Computed values

crystal & system & theory & remark & result \\
\hline
layer of N adatoms on C54-TiSi$_{2}$(131) with Si/Ti termination (lattice constants a < b < c) & simulation cell of 1.11 nm² in the surface plane & rev-vdW-DF2 & not checked against measurements; the surface itself rearranges; lies above a mixture of thinner and denser layers in rev-vdW-DF2 & average formation energy per adsorbate at a coverage of 7.2 nm⁻², relative to gas-phase N$_{2}$ -1.18 eV; average formation energy per adsorbate at a coverage of 9.0 nm⁻², relative to gas-phase N$_{2}$ -1.13 eV; average formation energy per adsorbate at a coverage of 10.9 nm⁻², relative to gas-phase N$_{2}$ -1.17 eV; average formation energy per adsorbate at a coverage of 12.7 nm⁻², relative to gas-phase N$_{2}$ -1.15 eV; average formation energy per adsorbate at a coverage of 14.5 nm⁻², relative to gas-phase N$_{2}$ -1.13 eV \\
adlayer of MoCp on Si-terminated hexagonal MoSi2(10-11) & simulation cell of 1.07 nm² in the surface plane & RPBE//rev-vdW-DF2 & not checked against measurements; the surface itself rearranges; may be far too high, as forms that rebuild the surface were set aside & average formation energy per adsorbed species at 5.6 per square nanometre, referred to solid molybdenum and the gases CH$_{4}$ and H$_{2}$ 7.53 eV \\
Cl adatom layer on the (110) face of molybdenum & simulation cell of 1.12 nm² in the surface plane & optB88-vdW//rev-vdW-DF2 & at best metastable in rev-vdW-DF2; a forced packing, past saturation & average formation energy per adsorbate at a coverage of 14.3 nm⁻², relative to gas-phase Cl$_{2}$ -1.68 eV \\